compound & system & functional & remark & reacting hydrogen–hydrogen internuclear distance in the activated complex [Å] & Mo–O distance of the forming or breaking bond in the activated complex [Å] & O–H distance of the forming or breaking bond in the activated complex [Å] & Mo–H distance of the forming or breaking bond in the activated complex [Å] \\
\hline
amorphous SiO$_2$ film surface with an areal OH density of 4.1/nm² & reaction O-H* + MoCp2H2 → O-MoH(C5H5)2* + H2 (MoCp2H2 = bis(cyclopentadienyl)dihydridomolybdenum) at a full inhibitor layer of (dimethylamino)trimethylsilane (bound by SiMe3(NMe2) + H* → SiC3H9* + C2H7N; 2.8 per nm²), less one molecule per cell,, 1.45 nm² surface unit cell & r2SCAN+rVV10 & a spectator ligand has slipped on or left its metal; one patch of a glass that a learned potential made; the slab has a lower form & 0.83 & 2.35 & 1.66 & 1.91 \\